First-principles data

Sn2TiSe3Te3 (P3m1); hybrid DFT (HSE06); computed band gap 0.0 eV
TaW2 (Fd-3m); WC; computed band gap 0.0 eV
rhombohedral InGa4Al2Sb7 (R3m, #160); SCAN+rVV10; computed band gap 0.0 eV
monoclinic Pb5ZnS2Te4 (Cm, #8); DFT (LDA); computed band gap 0.9 eV
tetragonal HfAg8 (I4/mmm, #139); DFT (r2SCAN); computed band gap 0.0 eV
orthorhombic CaZrO3 (Pnma), at 4 GPa; TM; computed band gap 4.2 eV
chalcopyrite cadmium tin arsenide; optPBE-vdW; computed band gap 0.0 eV; vs expt.: band gap 0.26 eV (chalcopyrite)
cubic MnTe (manganese telluride) (F-43m, #216); WC; computed band gap 0.0 eV; vs expt.: MnTe (zincblende, F-43m): band gap 3.2 eV (film)